Computed values

r²SCAN gives Na3Li4SrAg2Mg2Te8 (Pm) a net magnetic moment μ of 0.00 μ_B/atom.
r2SCAN+rVV10 gives YPbIO6 (P-31c) an atomic volume of 15.2 Å³/atom.
r2SCAN+rVV10 predicts that Ti2Ba25Cs2O28 (P4mm) has an elongation of the crystal's equilibrium form of 1, a dominant facet family's share of the equilibrium crystal shape (ECS) area of 75 % and a Wulff-averaged surface energy of 0.24 J/m^2.
r2SCAN+D4 gives ZrPo2 (P-3m1) an exfoliation energy of 16.6 meV Å⁻².
r²SCAN predicts that the (121) surface of Cu4Ga (I4/m) (slab: large) has an E_ads(H) from r2SCAN of -0.40 eV, an E_ads(S) from r2SCAN of -1.28 eV and an E_ads(H) − E_ads(S) (r2SCAN) of 0.88 eV.
r2SCAN+U ΔSCF, scaled to measurement gives AlSrSiN3 (Cc) an estimated position of the lowest-energy 4f–5d absorption of trivalent cerium of 2.86 eV.
PBE0 gives YCa15TlSi7O32 (Pm) (ISPIN = 1) a volumetric mass density of 3.39 g/cm3.
r²SCAN gives Sn4Cu3U3 (I-43d) a maximum local magnetic moment of 2.39 μ_B, a magnetization of 0.00 T, an absolute spin polarisation at the Fermi level of 0.00 % and a ferromagnetic stabilization energy relative to the lowest competing magnetic order of -45 meV per magnetic atom.